Computed values

Formula & Symmetry & System & Functional & Result \\
\hline
tetragonal CoMn$_3$ & P$\bar{4}$m2, tetragonal & - & MACE-MPA-0 (machine-learned potential) & Hill-averaged shear modulus G$_H$ 103.0 GPa; polycrystalline Young's modulus (Hill) 246.0 GPa; max. Γ phonon freq. (computed cell) 206.7 cm^-1; polycrystalline Poisson's ratio ν (Hill average) 0.194; polycrystalline longitudinal sound velocity 5.633 km s⁻¹; transverse sound velocity v$_t$ of the polycrystalline aggregate 3.469 km s⁻¹ \\
rhombohedral Ge$_6$SnSSe$_6$ & R3m, rhombohedral & - & GGA-PBEsol & Hill-averaged shear modulus G$_H$ 29.99 GPa; polycrystalline Young's modulus (Hill) 74.65 GPa; C$_{11}$ 112.5 GPa; C$_{12}$ 24.62 GPa; C$_{13}$ 31.66 GPa; C$_{33}$ 56.57 GPa \\
tetragonal ScBiOS$_2$ & P4/nmm, tetragonal & - & MACE-MPA-0 (machine-learned potential) & Hill-averaged shear modulus G$_H$ 26.27 GPa; polycrystalline Young's modulus (Hill) 70.17 GPa; C$_{11}$ 126.3 GPa; C$_{12}$ 56.97 GPa; C$_{13}$ 41.33 GPa; C$_{33}$ 111.5 GPa \\
trigonal AlCs$_2$F$_6$ & P$\bar{3}$m1, trigonal & external pressure of 15 GPa & PET-MAD-S 1.6 (machine-learned potential) & Hill-averaged shear modulus G$_H$ 29.46 GPa; polycrystalline Young's modulus (Hill) 80.60 GPa; C$_{11}$ 140.9 GPa; C$_{12}$ 84.86 GPa; C$_{13}$ 85.67 GPa; C$_{33}$ 123.9 GPa \\
triclinic Hg$_2$SnZn$_3$S$_6$ & P1, triclinic & - & MACE-MPA-0 (machine-learned potential) & Hill-averaged shear modulus G$_H$ 11.31 GPa; polycrystalline Young's modulus (Hill) 31.50 GPa; polycrystalline Poisson's ratio ν (Hill average) 0.393; polycrystalline longitudinal sound velocity 3.513 km s⁻¹; transverse sound velocity v$_t$ of the polycrystalline aggregate 1.477 km s⁻¹; elastic-constant Debye temperature T$_D$ 171.8 K \\
rhombohedral NiCa$_4$O$_6$ & R$\bar{3}$c, rhombohedral & - & r²SCAN & Hill-averaged shear modulus G$_H$ 72.49 GPa; polycrystalline Young's modulus (Hill) 182.2 GPa; C$_{11}$ 210.3 GPa; C$_{12}$ 81.10 GPa; C$_{13}$ 69.47 GPa \\
Zr2CoPtSi2 & C2/m & - & PET-OMat-S (machine-learned potential) & Hill-averaged shear modulus G$_H$ 102.2 GPa; polycrystalline Young's modulus (Hill) 256.0 GPa; polycrystalline Poisson's ratio ν (Hill average) 0.253; polycrystalline longitudinal sound velocity 5.971 km s⁻¹; transverse sound velocity v$_t$ of the polycrystalline aggregate 3.435 km s⁻¹; elastic-constant Debye temperature T$_D$ 453.1 K \\
monoclinic Ga$_4$Bi$_4$Se$_8$TeS$_3$ & Pm, monoclinic & - & PET-MAD-S 1.6+D3(BJ) (machine-learned potential) & Hill-averaged shear modulus G$_H$ 17.26 GPa; polycrystalline Young's modulus (Hill) 44.10 GPa; polycrystalline Poisson's ratio ν (Hill average) 0.278 \\
cubic Cu$_2$Se & Pn$\bar{3}$m, cubic & - & CHGNet 0.3.0 (machine-learned potential) & Hill-averaged shear modulus G$_H$ 7.83 GPa; polycrystalline Young's modulus (Hill) 22.77 GPa; C$_{11}$ 91.47 GPa; C$_{12}$ 78.79 GPa; C$_{44}$ 9.02 GPa; polycrystalline Poisson's ratio ν (Hill average) 0.454 \\
rhombohedral TiMgCl$_6$ & R$\bar{3}$, rhombohedral & - & SevenNet-l3i5 (machine-learned potential) & Hill-averaged shear modulus G$_H$ 16.72 GPa; polycrystalline Young's modulus (Hill) 39.12 GPa; C$_{11}$ 34.89 GPa; C$_{12}$ 1.39 GPa; C$_{13}$ 15.76 GPa; C$_{33}$ 57.60 GPa \\
triclinic PdSe$_2$Br$_6$ & P$\bar{1}$, triclinic & - & optB88-vdW & Hill-averaged shear modulus G$_H$ 5.39 GPa; polycrystalline Young's modulus (Hill) 14.53 GPa; polycrystalline Poisson's ratio ν (Hill average) 0.348 \\
cubic TlY$_3$ & Pm$\bar{3}$m, cubic & - & PET-OMat-S (machine-learned potential) & Hill-averaged shear modulus G$_H$ 23.84 GPa; polycrystalline Young's modulus (Hill) 61.02 GPa; C$_{11}$ 74.25 GPa; C$_{12}$ 32.06 GPa; C$_{44}$ 25.87 GPa; polycrystalline Poisson's ratio ν (Hill average) 0.280 \\